DFT results

AgMnV2O7 (C2) | r2SCAN+U and HSE06 | largest longitudinal e 0.96 C/m² | largest longitudinal d 15.4 pC/N | size of hydrostatic d 8.4 pC/N | largest longitudinal g 149 mV m/N | largest thickness coupling k2 5.5 % | largest shear thickness coupling k2 14.1 %
BiWSbO6 (C2) | r²SCAN | largest longitudinal e 4.15 C/m² | largest longitudinal d 65.5 pC/N | largest shear d 126 pC/N | size of hydrostatic d 48.4 pC/N | largest longitudinal g 151 mV m/N | largest thickness coupling k2 54.9 %
CaZn2WN4 (Pmn21) | r²SCAN | largest longitudinal e 0.84 C/m² | largest longitudinal d 6.9 pC/N | largest shear d 14.6 pC/N | size of hydrostatic d 1.4 pC/N | largest longitudinal g 55.8 mV m/N | largest thickness coupling k2 2.9 %
Cu2MgSiS4 (I-42m) | r²SCAN | largest longitudinal e 0.26 C/m² | largest longitudinal d 2.9 pC/N | largest shear d 7.1 pC/N | size of hydrostatic d 0.0 pC/N | largest longitudinal g 39.9 mV m/N | largest thickness coupling k2 0.7 %